HSE06 hybrid DFT run on trigonal GST-147, Nb_Sb (site 2 of 2), substitution level 1/16 (remark: doubtful) finished: calculated HOMO-LUMO gap = 0.142 eV
r2SCAN meta-GGA run on rocksalt tin arsenide [Fm-3m] finished: mean density of states in a window of roughly ±0.2 eV centred on EF = 0.312 states/eV per atom, mean Fermi speed = 15.01 10⁵ m/s
WC run on orthorhombic WSiGe [Amm2] (remark: doubtful: it includes the strain energy of another functional's geometry) finished: ΔH_mix relative to WSi2 (Cmcm) and WGe2 (Cmcm) = 40.10 meV per atom
HISS run on monoclinic Ga2In2P3As(010) [Cm], 4.0 Å thick film finished: E_vac − E_CBM = 3.49 eV
DFT (PBEsol) run on tetragonal Ag8P [I4/mmm], neutral H_i, 27-site supercell, μ_Ag at the Ag-rich limit finished: defect formation energy = 0.56 eV
DFT (PBEsol) run on trigonal TiZrHf2N4(11-20) [P3m1], 7.7 Å thick film finished: γ_surf = 2.81 J/m2
r2SCAN meta-GGA run on zincblende boron arsenide, Hg_B, substitution level 1/16 (remark: doubtful) finished: substitutional energy = 3.59 eV
HSE06 hybrid DFT run on monoclinic CdSbP [C2] finished: a = 4.771 Å, b-axis lattice constant = 11.59 Å, c = 6.266 Å, theoretical density = 5.451 g/cm^3, average nearest-neighbor distance = 2.464 Å, conventional unit cell angle β = 111.1 deg
SOGGA run on Cr3Si-type SnMo3, Hf_Mo, substitution level 1/24 finished: substitutional energy = -0.72 eV
DFT-LDA run on tetragonal VGeSb(100) [P4/nmm], 3.6 Å thick film (remark: doubtful: it includes the strain energy of another functional's geometry) finished: γ_surf = 1.43 J/m2
DFT-LDA run on cubic Zn3Mo [Pm-3m], neutral C_i, 32-site supercell, μ_Zn at the Zn-rich limit (remark: doubtful: it includes the strain energy of another functional's geometry) finished: defect formation energy = 1.47 eV
PET-MAD-S 1.6+D3(BJ) (machine-learned potential) run on InGa3BP5 [R3m], (11-20) surface, 3.8 Å film finished: γ_surf = 0.65 J/m2